We ran RPBE//r2SCAN+rVV10 on the reaction Al(NMe2)* + F* + Ga(NMe2)3(g) → Al(NMe2)2* + GaF(NMe2)2(g) at a top Al atom (originally bonded to 5 F) on α-AlF3(01-12) at its fivefold site (1.92 nm² cell) (remark: not checked against measurements; a state may be metastable) and found that its reaction energy of the ligand uptake step is 0.74 eV.

We ran HSE06-D3(BJ)//r2SCAN+rVV10 on the reaction Zn* + NH3(g) → Zn(NH3)* at a top Zn atom (originally bonded to 4 F and 1 O) on fluorinated wurtzite ZnO (10-10) surface with an F coverage of 11.9 nm⁻² (cell area 1.34 nm²) (remark: not checked against measurements; the surface is metastable, as it has a lower form) and found that its reaction energy of the ligand uptake step is -1.03 eV.

When the reaction Si* + F* + Hacac(g) → Si(acac)* + HF(g) at a top Si atom (originally bonded to 3 O and 1 F) on a-SiO2 with 4.1 F/nm² (cell area 1.45 nm²) is calculated with HSE06-D3(BJ)//r2SCAN+rVV10 (remark: not checked against measurements; a state may be metastable; one patch of a glass that a learned potential made), the reaction energy of the ligand uptake step is 0.42 eV.

When the reaction Al(hfac)* + F* + Hhfac(g) → Al(hfac)2* + HF(g) at a top Al atom (originally bonded to 4 F and 2 O) on amorphous-phase AlOF (on a reconstructed surface, cell area 1.39 nm²) is calculated with rev-vdW-DF2//r2SCAN+rVV10 (remark: not checked against measurements; a state may be metastable; one site of one small amorphous model), the reaction energy of the ligand uptake step is 0.76 eV.

When the reaction La* + CH3CN(g) → La(CH3CN)* at a top La atom (originally bonded to 9 F) on LaF3(0001) slab (cell area 1.33 nm²) is calculated with RPBE//r2SCAN+rVV10 (remark: not checked against measurements), the reaction energy of the ligand uptake step is -0.01 eV.

When the reaction In(C2H5)2* + F* + C2H6(g) → In(C2H5)3* + HF(g) at a top In atom (originally bonded to 6 F) on InF3(01-12) slab (cell area 1.17 nm²) is calculated with r2SCAN+rVV10 (remark: not checked against measurements; a ligand is more a radical than an anion; a state may be metastable; electrons also move or pair; its electronic state is in doubt), the reaction energy of the ligand uptake step is 3.50 eV.

When the reaction GaCl2* + F* + HCl(g) → GaCl3* + HF(g) at a top Ga atom (originally bonded to 5 F) on amorphous-phase GaF3 (cell area 1.39 nm²) is calculated with r2SCAN+rVV10 (remark: not checked against measurements; a state may be metastable; one site of one small amorphous model), the reaction energy of the ligand uptake step is 0.05 eV.

When the reaction Mg* + Hdmae(g) → Mg(dmae)* + H* (on O) (dmae = 2-dimethylaminoethoxide) at a top Mg atom (originally bonded to 5 O) on unpassivated MgO(100) surface (cell area 1.41 nm²) is calculated with ωB97M-V//r2SCAN+rVV10 (remark: not checked against measurements), the reaction energy of the ligand uptake step is -1.05 eV.

When the reaction Hf(acnac)2* + Hacnac(g) → Hf(acnac)3* + H* (on O) (acnac = 4-iminopent-2-en-2-olate) at a top Hf atom (originally bonded to 6 O) on bare monoclinic HfO2(-111) (1.31 nm² cell) is calculated with r2SCAN+rVV10 (remark: not checked against measurements; a state may be metastable; crowded by its periodic images; the last uptake includes an O atom's return to its site), the reaction energy of the ligand uptake step is -0.70 eV.

When the reaction Sn(hfac)2* + F* + Hhfac(g) → Sn(hfac)3* + HF(g) at a top Sn atom (originally bonded to 6 F) on SnF4(001) slab (cell area 1.65 nm²) is calculated with HSE06-D3(BJ)//r2SCAN+rVV10 (remark: not checked against measurements; a state may be metastable; crowded by its periodic images), the reaction energy of the ligand uptake step is 1.03 eV.

When the reaction SnCl3* + F* + HCl(g) → SnCl4* + HF(g) at a top Sn atom (originally bonded to 5 O and 1 F) on fluorinated rutile SnO2(110) (9.3 F/nm²) (cell area 1.29 nm²) is calculated with HSE06-D3(BJ)//r2SCAN+rVV10 (remark: not checked against measurements; a state may be metastable; sensitive to the slab's thickness; the last uptake includes an O atom's return to its site), the reaction energy of the ligand uptake step is 0.55 eV.

When the reaction Hf(CH3)3* + F* + CH4(g) → Hf(CH3)4* + HF(g) at a top Hf atom (originally bonded to 6 F) on amorphous-phase HfOF2 (cell area 1.39 nm²) is calculated with rev-vdW-DF2//r2SCAN+rVV10 (remark: not checked against measurements; one site of one small amorphous model), the reaction energy of the ligand uptake step is 2.59 eV.

When the reaction Hf(NH3)* + NH3(g) → Hf(NH3)2* at a top Hf atom (originally bonded to 6 F) on amorphous-phase HfF4 (cell area 1.39 nm²) is calculated with ωB97M-V//r2SCAN+rVV10 (remark: not checked against measurements; one site of one small amorphous model), the reaction energy of the ligand uptake step is -1.12 eV.

When the reaction Ti* + CH3COOH(g) → Ti(CH3COO)* + H* (on O) at a top Ti atom (originally bonded to 5 O) on clean rutile TiO2(110) surface (cell area 1.15 nm²) is calculated with HSE06-D3(BJ)//r2SCAN+rVV10 (remark: not checked against measurements; sensitive to the slab's thickness), the reaction energy of the ligand uptake step is -2.24 eV.

When the reaction In* + F* + Si(CH3)3(OCH3)(g) → In(OCH3)* + SiF(CH3)3(g) at a top In atom (originally bonded to 3 O and 3 F) on fluorinated (111)-oriented slab of bixbyite In2O3 with 3.4 × 10¹⁴ fluorine atoms per cm² (cell area 1.78 nm²) is calculated with RPBE//r2SCAN+rVV10 (remark: not checked against measurements), the reaction energy of the ligand uptake step is -0.36 eV.

We ran ωB97M-V//r2SCAN+rVV10 on the reaction Hf(Me2amd)2* + Cl* + H(Me2amd)(g) → Hf(Me2amd)3* + HCl(g) (Me2amd = N,N'-dimethylacetamidinate) at a top Hf atom (originally bonded to 4 O and 3 Cl) on surface-chlorinated monoclinic HfO2(-111) (Cl coverage: 9.2 atoms/nm²) (cell area 1.31 nm²) (remark: not checked against measurements; includes the strain of a crowded layer; may include a rearrangement of the surface) and found that its reaction energy of the ligand uptake step is 0.46 eV.

When the reaction AlCl3* + pyridine(g) → AlCl3(py)* (py = pyridine) at a top Al atom (originally bonded to 3 O) on bare a-Al2O3 (cell area 1.11 nm²) is calculated with r2SCAN+rVV10 (remark: not checked against measurements; a state may be metastable; one patch of a glass that a learned potential made), the reaction energy of the ligand uptake step is -1.28 eV.

We ran ωB97M-V//r2SCAN+rVV10 on the reaction Zr* + THF(g) → Zr(THF)* at a top Zr atom (originally bonded to already come out onto the surface, 6.4 Å from its site, and has 6 F) on m-ZrO2(-111) fluorinated to 18.0 F per nm² (on a reconstructed surface, cell area 1.33 nm²) (remark: not checked against measurements; includes a rearrangement of the surface; the surface has many rebuilt forms, and lower ones may exist; the surface is metastable, as it has a lower form) and found that its reaction energy of the ligand uptake step is -1.68 eV.

When the reaction Cu* + I* + HNMe2(g) → Cu(NMe2)* + HI(g) at a top Cu atom (originally bonded to 3 I) on CuI(110) slab (cell area 1.52 nm²) is calculated with rev-vdW-DF2//r2SCAN+rVV10 (remark: not checked against measurements; includes a rearrangement of the surface), the reaction energy of the ligand uptake step is 1.32 eV.

We ran rev-vdW-DF2//r2SCAN+rVV10 on the reaction Mg(CF3COO)* + Cl* + CF3COOH(g) → Mg(CF3COO)2* + HCl(g) at a top Mg atom (originally bonded to 5 Cl) on MgCl2(10-14) (1.56 nm² cell) (remark: not checked against measurements) and found that its reaction energy of the ligand uptake step is -0.11 eV.

We ran r2SCAN+rVV10 on the reaction HfBr* + F* + HBr(g) → HfBr2* + HF(g) at a top Hf atom (originally bonded to 6 F) on HfF4(100) (1.52 nm² cell) (remark: not checked against measurements; a state may be metastable) and found that its reaction energy of the ligand uptake step is 0.40 eV.

We ran HSE06-D3(BJ)//r2SCAN+rVV10 on the reaction Y(hfac)2* + F* + Hhfac(g) → Y(hfac)3* + HF(g) at a top Y atom (originally bonded to 8 F) on YF3(010) slab (cell area 1.66 nm²) (remark: not checked against measurements; a state may be metastable; crowded by its periodic images) and found that its reaction energy of the ligand uptake step is 1.48 eV.

When the reaction Y* + Hacnac(g) → Y(acnac)* + H* (on O) (acnac = 4-iminopent-2-en-2-olate) at a top Y atom (originally bonded to 5 O) on clean bixbyite Y2O3(111) (cell area 1.94 nm²) is calculated with r2SCAN+rVV10 (remark: not checked against measurements; a state may be metastable), the reaction energy of the ligand uptake step is -2.40 eV.

We ran r2SCAN+rVV10 on the reaction RhCl2(CO)* + CO(g) → RhCl2(CO)2* at the added Rh atom (originally bonded to 3 Rh) on Rh(111) surface with an adatom (cell area 1.55 nm²) (remark: not checked against measurements; a state may be metastable; its electronic state is in doubt; r2SCAN+rVV10's magnetism here may be an artefact) and found that its reaction energy of the ligand uptake step is -2.49 eV.

When the reaction CuI* + Cl* + HI(g) → CuI2* + HCl(g) at a top Cu atom (originally bonded to 4 Cl) on CuCl2(001) (1.67 nm² cell) is calculated with RPBE//r2SCAN+rVV10 (remark: not checked against measurements; a lower magnetic state may exist; its electronic state is in doubt), the reaction energy of the ligand uptake step is -1.04 eV.

We ran rev-vdW-DF2//r2SCAN+rVV10 on the reaction Ga* + Hacac(g) → Ga(acac)* + H* (on O) at a top Ga atom (originally bonded to 3 O) on bare β-Ga2O3(010) (1.37 nm² cell) (remark: not checked against measurements; the surface is metastable, as it has a lower form) and found that its reaction energy of the ligand uptake step is -2.82 eV.

When the reaction ScBr2* + F* + HBr(g) → ScBr3* + HF(g) at a top Sc atom (originally bonded to 5 F) on ScF3(100) surface at its five-coordinated site (cell area 1.62 nm²) is calculated with r2SCAN+rVV10 (remark: not checked against measurements; a state may be metastable), the reaction energy of the ligand uptake step is 0.58 eV.

When the reaction ZrBr* + F* + HBr(g) → ZrBr2* + HF(g) at a top Zr atom (originally bonded to 6 F) on (-111)-oriented β-ZrF4 surface (cell area 1.80 nm²) is calculated with r2SCAN+rVV10 (remark: not checked against measurements; a state may be metastable), the reaction energy of the ligand uptake step is 0.56 eV.